crystal	space group	method	result	measured
ordered Rb$_{0.5}$Na$_{2.5}$Bi	P3m1	r²SCAN+rVV10	density ρ 3.77 g/cm3; formation energy ΔE$_{cp}$ relative to the most competing phases 28 meV atom⁻¹; cohesive energy per atom 1.93 eV atom⁻¹	-
NaPd$_2$Zn$_3$	P6/mmm	r2SCAN	density ρ 7.01 g/cm3; formation energy ΔE$_{cp}$ relative to the most competing phases 17 meV atom⁻¹; cohesive energy per atom 2.69 eV atom⁻¹; DOS(E$_F$) 0.22 per eV per atom	-
KLiS$_2$O$_7$	P1	r2SCAN	density ρ 2.19 g/cm3; formation energy ΔE$_{cp}$ relative to the most competing phases 33 meV atom⁻¹; cohesive energy per atom 4.30 eV atom⁻¹	-
BaPbV$_2$O$_6$	I4mm	r²SCAN+U	density ρ 6.58 g/cm3	-
Li$_{13}$N$_3$S$_2$	Amm2	r²SCAN+rVV10	density ρ 1.69 g/cm3; formation energy ΔE$_{cp}$ relative to the most competing phases 49 meV atom⁻¹; cohesive energy per atom 3.07 eV atom⁻¹	-
SnTaSe$_2$	P6$_3$/mmc	r2SCAN	density ρ 8.04 g/cm3; formation energy ΔE$_{cp}$ relative to the most competing phases 22 meV atom⁻¹; cohesive energy per atom 4.75 eV atom⁻¹; DOS(E$_F$) 0.30 per eV per atom	-
Al2SiCN2	P3m1	r2SCAN	density ρ 3.25 g/cm3; cohesive energy per atom 6.00 eV atom⁻¹	-
PaScBa2O6	Fm-3m	PBE	density ρ 6.73 g/cm3; formation energy ΔE$_{cp}$ relative to the most competing phases -44 meV atom⁻¹; cohesive energy per atom 6.71 eV atom⁻¹	-
MnTiO$_3$-II	-	r²SCAN+rVV10	density ρ 4.75 g/cm3; formation energy ΔE$_{cp}$ relative to the most competing phases 35 meV atom⁻¹; cohesive energy per atom 6.23 eV atom⁻¹	density = 4.68 g/cm³ (LiNbO3 structure (MnTiO3-II))
Ca$_2$Sc$_2$CAs$_2$	I4/mmm	r2SCAN	density ρ 3.76 g/cm3; cohesive energy per atom 4.89 eV atom⁻¹; DOS(E$_F$) 0.019 per eV per atom	-
Mg$_4$Pd$_7$As$_6$	Im$\bar{3}$m	PBE	density ρ 7.34 g/cm3; formation energy ΔE$_{cp}$ relative to the most competing phases -29 meV atom⁻¹; cohesive energy per atom 3.47 eV atom⁻¹; DOS(E$_F$) 0.47 per eV per atom	-
ordered Mg$_{0.75}$Cd$_{0.25}$Se	Amm2	r²SCAN+rVV10	density ρ 3.75 g/cm3; cohesive energy per atom 3.43 eV atom⁻¹	-
YCrO$_4$	I4$_1$/amd	r2SCAN	density ρ 4.31 g/cm3; formation energy ΔE$_{cp}$ relative to the most competing phases -14 meV atom⁻¹; cohesive energy per atom 6.00 eV atom⁻¹; DOS(E$_F$) 0.52 per eV per atom	-
CaSi2CN2	Cm	r2SCAN	density ρ 3.28 g/cm3; cohesive energy per atom 5.77 eV atom⁻¹	-
(SOCl$_2$)$_2$(Cl$_2$)	P2/c	r²SCAN+D3	density ρ 2.00 g/cm3	-
dolomite-type MgSn(BO$_3$)$_2$	-	r2SCAN	density ρ 4.52 g/cm3; formation energy ΔE$_{cp}$ relative to the most competing phases -22 meV atom⁻¹; cohesive energy per atom 5.96 eV atom⁻¹	-
CsKPtTe$_2$	Cmcm	optB86b-vdW	density ρ 5.71 g/cm3; formation energy ΔE$_{cp}$ relative to the most competing phases 142 meV atom⁻¹	-
BiTh$_2$O$_5$I	P4/nmm	r²SCAN+rVV10	density ρ 9.09 g/cm3; cohesive energy per atom 6.62 eV atom⁻¹	-
Eu$_3$O$_4$Br	Cmcm	r²SCAN+rVV10	density ρ 6.87 g/cm3; formation energy ΔE$_{cp}$ relative to the most competing phases 12 meV atom⁻¹; cohesive energy per atom 5.53 eV atom⁻¹	Eu3O4Br (phase not stated): density = 6.799 g/cm³ (orthorhombic)
Na$_2$CuF$_5$	P4/m	r2SCAN	density ρ 2.93 g/cm3; formation energy ΔE$_{cp}$ relative to the most competing phases 77 meV atom⁻¹; cohesive energy per atom 3.62 eV atom⁻¹	-
La$_2$MnNi$_3$	R$\bar{3}$m	r2SCAN	density ρ 8.13 g/cm3; formation energy ΔE$_{cp}$ relative to the most competing phases 84 meV atom⁻¹; cohesive energy per atom 4.36 eV atom⁻¹; DOS(E$_F$) 0.59 per eV per atom	-
Nb$_2$N$_3$	Pnma	r2SCAN	density ρ 7.55 g/cm3; formation energy ΔE$_{cp}$ relative to the most competing phases 74 meV atom⁻¹; cohesive energy per atom 6.51 eV atom⁻¹; DOS(E$_F$) 0.37 per eV per atom	-
α-GaGeTe	-	PBE	density ρ 4.82 g/cm3; formation energy ΔE$_{cp}$ relative to the most competing phases 1 meV atom⁻¹; cohesive energy per atom 3.17 eV atom⁻¹	density = 5.46 g/cm³ (rhombohedral, calculated from lattice parameters, X-ray)
CsMo$_3$O$_9$	C2/m	r²SCAN+U	density ρ 4.63 g/cm3; formation energy ΔE$_{cp}$ relative to the most competing phases 17 meV atom⁻¹	-
Ca$_4$Nb$_2$O$_9$	P3	r2SCAN	density ρ 4.09 g/cm3; formation energy ΔE$_{cp}$ relative to the most competing phases 53 meV atom⁻¹; cohesive energy per atom 6.31 eV atom⁻¹	-
LaAlHfO$_5$	C2/c	PBE	density ρ 6.34 g/cm3; formation energy ΔE$_{cp}$ relative to the most competing phases 24 meV atom⁻¹; cohesive energy per atom 7.04 eV atom⁻¹	-
Mn$_3$F$_8$	P$\bar{1}$	r²SCAN+U	density ρ 3.56 g/cm3; formation energy ΔE$_{cp}$ relative to the most competing phases 13 meV atom⁻¹	-
AlZn2CsS4	Ima2	PBE	density ρ 2.93 g/cm3; formation energy ΔE$_{cp}$ relative to the most competing phases 49 meV atom⁻¹; cohesive energy per atom 3.36 eV atom⁻¹	-
GaCH$_3$Cl$_2$	C2/m	r²SCAN+D4	density ρ 2.23 g/cm3	-
Sc$_2$ZnIn	Fm$\bar{3}$m	r2SCAN	density ρ 5.48 g/cm3; formation energy ΔE$_{cp}$ relative to the most competing phases 23 meV atom⁻¹; cohesive energy per atom 3.44 eV atom⁻¹; DOS(E$_F$) 0.76 per eV per atom	-
LiVF3	Cmc21	r²SCAN+U	density ρ 3.33 g/cm3	-
KAlH$_4$	Pnma	r2SCAN	density ρ 1.28 g/cm3; formation energy ΔE$_{cp}$ relative to the most competing phases -40 meV atom⁻¹; cohesive energy per atom 2.57 eV atom⁻¹	density = 1.24 g/cm³